[r2SCAN+D3(BJ)] H8N2IBr (P4mm, tetragonal): mean atomic volume = 12.3 Å^3/atom